Simulation summary

We ran r²SCAN on the (310) surface of Bi2(SO4)(TeO3)2 (C2/c) (ending in Bi over BiO, from the bulk band edges) and found that its ionization energy is 6.38 eV. We ran r²SCAN on the (112̄) face of monoclinic CaScO(AsO₄) (C2/c, #15) (outermost layer O, subsurface O and O, from the bulk band edges) and found that its ionization energy is 7.85 eV. We ran HSE06 on an orthorhombic Ba₂ZnF₆(110) slab (Cmce, #64) (outermost layer F, subsurface Ba, from the bulk band edges) and found that its ionization energy is 7.77 eV. We ran HSE06 on an orthorhombic scandium arsenate(112) slab (Cmcm, #63) (outermost layer O, subsurface O, from the bulk band edges) and found that its ionization energy is 8.58 eV. When a monoclinic NaErCl₄(100) slab (P2/c, #13) (outermost layer a half layer of Na, subsurface Cl, from the bulk band edges) is calculated with HSE06 (remark: 4f levels left out), the ionization energy is 7.58 eV. When a rhombohedral Ba₃V₂Se₈(101̄1) slab (R3̄m, #166) (outermost layer a half layer of Ba, subsurface BaSe, from the bulk band edges) is calculated with r2SCAN+rVV10, the ionization energy is 4.37 eV. When the (20-1) surface of In4Sn3O12 (P1) (ending in O over O and O, from the bulk band edges) is calculated with HSE06, the ionization energy is 7.99 eV. We ran HSE06 on the (112) surface of Cu4Ga3AlSe8 (P1) (ending in Cu2GaAlSe4 over Cu2Ga2Se4, from the bulk band edges) and found that its ionization energy is 5.74 eV. We ran r²SCAN on a hexagonal lanthanum phosphate(101̄0) slab (outermost layer 2 O, subsurface 2 O and La₂P₂, from the bulk band edges) and found that its ionization energy is 7.58 eV. When a monoclinic Na(CH₄ON₂)Cl·H₂O(201̄) slab (C2, #5) (outermost layer H, subsurface HCl, from the bulk band edges) is calculated with r2SCAN+rVV10, the ionization energy is 7.02 eV. When a monoclinic lithium cuprate(100) slab (C2/m, #12) (outermost layer Li, subsurface O, from the bulk band edges) is calculated with HSE06, the ionization energy is 5.31 eV. We ran r²SCAN on a rhombohedral YZnPO(0001) slab (R3̄m, #166) (outermost layer Zn, subsurface P, from the bulk band edges) and found that its ionization energy is 4.40 eV. We ran r²SCAN on a hexagonal Sr₄Zn₃F₁₄(101̄0) slab (P6̄2m, #189) (outermost layer F, subsurface SrF, from the bulk band edges) and found that its ionization energy is 8.12 eV. We ran r2SCAN+U+rVV10 on a hexagonal CsNiI₃(101̄0) slab (P6₃/mmc, #194) (outermost layer Cs, subsurface I, from the bulk band edges) and found that its ionization energy is 5.16 eV. We ran r2SCAN+rVV10 on a monoclinic Ba₃Al₂S₆(111̄) slab (C2/c, #15) (outermost layer BaS, subsurface S, from the bulk band edges) and found that its ionization energy is 5.16 eV. We ran r2SCAN+U on a triclinic Na₄CoO₄(101) slab (P1̄, #2) (outermost layer Na, subsurface NaO, from the bulk band edges) and found that its ionization energy is 4.06 eV.